Simulation summary

formula, symmetry, functional, result
Cd₅Au₃, I4/mcm, r²SCAN, imaginary part of the interband dielectric function at 0.5 eV 98; imaginary part of the interband dielectric function at 0.75 eV 83; imaginary part of the interband dielectric function at 1 eV 73; imaginary part of the interband dielectric function at 1.25 eV 80; imaginary part of the interband dielectric function at 1.5 eV 51; imaginary part of the interband dielectric function at 2 eV 21
RuY₃Br₃, P2₁/m, r2SCAN+rVV10, imaginary part of the interband dielectric function at 0.5 eV 9.7; imaginary part of the interband dielectric function at 0.75 eV 3.9; imaginary part of the interband dielectric function at 1 eV 5.1; imaginary part of the interband dielectric function at 1.25 eV 2.7; imaginary part of the interband dielectric function at 1.5 eV 3.9; imaginary part of the interband dielectric function at 2 eV 7.0
Co₃SmB₂, P6/mmm, r²SCAN, imaginary part of the interband dielectric function at 3 eV 13; imaginary part of the interband dielectric function at 5 eV 11
Mo₄V₅, I4/mmm, r²SCAN, imaginary part of the interband dielectric function at 3 eV 22; imaginary part of the interband dielectric function at 5 eV 15
SnAu₂Y₂, P4₂/mnm, r²SCAN, imaginary part of the interband dielectric function at 3 eV 13; imaginary part of the interband dielectric function at 5 eV 5.6
FeMn₂Ge₃, Cmmm, r²SCAN, imaginary part of the interband dielectric function at 0.5 eV 26; imaginary part of the interband dielectric function at 0.75 eV 22; imaginary part of the interband dielectric function at 1 eV 19; imaginary part of the interband dielectric function at 1.25 eV 18; imaginary part of the interband dielectric function at 1.5 eV 18; imaginary part of the interband dielectric function at 2 eV 23
Cu₆NiSc₂, C2/m, r²SCAN, imaginary part of the interband dielectric function at 3 eV 14; imaginary part of the interband dielectric function at 5 eV 7.6
Y₈GeBi₃Te₄, R3̄m, r2SCAN+rVV10, imaginary part of the interband dielectric function at 3 eV 8.3; imaginary part of the interband dielectric function at 5 eV 9.9
PuLiN₂, I4₁/amd, r²SCAN, imaginary part of the interband dielectric function at 3 eV 7.0; imaginary part of the interband dielectric function at 5 eV 8.1
ZrPdIn, P63/mmc, r²SCAN, imaginary part of the interband dielectric function at 3 eV 11; imaginary part of the interband dielectric function at 5 eV 8.3
Au₆Cu₂Ge, C2/m, r²SCAN, imaginary part of the interband dielectric function at 0.5 eV 148; imaginary part of the interband dielectric function at 0.75 eV 92; imaginary part of the interband dielectric function at 1 eV 44; imaginary part of the interband dielectric function at 1.25 eV 26; imaginary part of the interband dielectric function at 1.5 eV 17; imaginary part of the interband dielectric function at 2 eV 11
GaZn₃Cu, Cmcm, r²SCAN, imaginary part of the interband dielectric function at 0.5 eV 64; imaginary part of the interband dielectric function at 0.75 eV 41; imaginary part of the interband dielectric function at 1 eV 33; imaginary part of the interband dielectric function at 1.25 eV 43; imaginary part of the interband dielectric function at 1.5 eV 47; imaginary part of the interband dielectric function at 2 eV 37
Ni6Zn5Sn, Cmmm, r²SCAN, imaginary part of the interband dielectric function at 3 eV 7.6; imaginary part of the interband dielectric function at 5 eV 8.3
ordered LaBiTe₀.₅Se₀.₅, P4mm, r2SCAN+rVV10, imaginary part of the interband dielectric function at 3 eV 11; imaginary part of the interband dielectric function at 5 eV 9.4
Ga₃PtMg₄, Pmm2, r²SCAN, imaginary part of the interband dielectric function at 3 eV 15; imaginary part of the interband dielectric function at 5 eV 4.3
Hf2ZrPt, P4/mmm, r²SCAN, imaginary part of the interband dielectric function at 0.5 eV 90; imaginary part of the interband dielectric function at 0.75 eV 61; imaginary part of the interband dielectric function at 1 eV 38; imaginary part of the interband dielectric function at 1.25 eV 29; imaginary part of the interband dielectric function at 1.5 eV 31; imaginary part of the interband dielectric function at 2 eV 24